compound  space group  case  theory  remark  result
Nb2B  P42/mnm  -  r²SCAN  -  density 7.11 g/cm³; energy above competing phases 306 meV/atom; cohesive energy 6.64 eV/atom; states at Fermi level 0.46 per eV per atom
GeSb3O6  P21, #4  -  r2SCAN+rVV10  -  density 5.54 g/cm³; cohesive energy 4.39 eV/atom
YIr  Cmcm, #63  -  r²SCAN  -  bulk modulus 104 GPa
NbSiO4(100) surface  I41/amd, #141  -  r²SCAN  -  surface energy 0.85 J/m²
BaZrO3  Pm-3m, #221  -  r2SCANh  -  magnetic moment 0.00 μB per atom
Zr5BSb3  P63/mcm  -  PBEsol  -  volume 19.5 Å³ per atom
Mn4Al4Si3  I4/mmm, #139  -  r²SCAN  -  density 5.11 g/cm³; energy above competing phases 71 meV/atom; cohesive energy 4.00 eV/atom; states at Fermi level 0.18 per eV per atom
SrPd2Au4  I4/mmm  -  r2SCAN, from the optical spectrum  -  plasma energy of the free electrons 3.83 eV
Mn3Al22C14  P2/c, #13  -  r²SCAN  -  formation energy -0.19 eV per atom
WRu3(0001) surface  P63/mmc, #194  -  r²SCAN  -  surface energy 2.58 J/m²
Y2Cu9Zn8  R-3m, #166  -  r²SCAN  -  shear modulus 54 GPa; Young's modulus 140 GPa
MgSc4Te4Se  R3m, #160  -  r2SCAN+rVV10  -  width of the hyperbolic range of photon energy 0.00 eV; chroma C* 4; lightness L* 53; redness a* -2; yellowness b* -4; least plasma energy over polarisations 1.99 eV
PmNi3Ge2  P6/mmm, #191  -  r²SCAN  4f levels left out  calculated band gap 0.00 eV
GeRu3O8  Pmmm  -  SCAN  -  largest atomic moment 0.94 μB; magnetisation 0.00 T
Mg3HfNi8Ga4  Pmmm  -  r²SCAN  -  magnetic moment 0.00 μB per atom
AlGeTe  R-3m  wavelength: 940, thickness: 800, diameter: 10, bias: 2.8, gap: HSE06, bands: hse06  AMSET (on HSE06's bands)  -  mobility of electrons in the photodiode 2806.3 cm²/(V s); mobility of holes in the photodiode 402.5 cm²/(V s)
Ag7HgZrTa7O24  R3  -  r2SCANh  -  formation energy -2.26 eV per atom
Cs3CdGaO4  P212121, #19  -  r²SCAN  -  shear modulus 13 GPa; Young's modulus 35 GPa
KMnTe2  I-4m2  (114) surface  r²SCAN  -  work function 4.44 eV
Pb2HfO6  Pnnm  -  HSE06  -  volume 13.4 Å³ per atom
SrFe2O4  P21, #4  temperature: 300  Boltzmann equation in PET-OMat, on a structure that the potential relaxed and DFT didn't  -  mean lattice thermal conductivity at 300 K by the Boltzmann equation in a learned potential 1.34 W/(m K); lattice thermal conductivity in its best direction at 300 K by the Boltzmann equation in a learned potential 1.54 W/(m K); lattice thermal conductivity in its worst direction at 300 K by the Boltzmann equation in a learned potential 1.14 W/(m K); ratio of the best direction's lattice thermal conductivity to the worst's at 300 K by the Boltzmann equation in a learned potential 1.36; mean lattice thermal conductivity with one isotope of each element at 300 K by the Boltzmann equation in a learned potential 1.34 W/(m K); mean width of the phonons, as a share of their frequency, at 300 K by the Boltzmann equation in a learned potential 4.28 %
NaLiCa4Sb2O2(001) surface  I4/mmm, #139  -  r2SCAN+rVV10  -  surface energy 1.21 J/m²
trirutile V2WO6  -  element: V  PBEsol+U+V (U and V by linear response)  -  largest moment of an atom by PBEsol+U+V 1.55 μB
SrNbO3  Pnma  -  r²SCAN  -  least plasma energy over polarisations 4.63 eV; ratio of the second-greatest to the greatest of the three principal plasma energies 0.99; share of sunlight that a flat surface absorbs 36 %; transmittance of daylight through a film 10 nm thick 97 %; plasmonic quality −ε1/ε2 at 633 nm 3.70; reflectance at 633 nm 77 %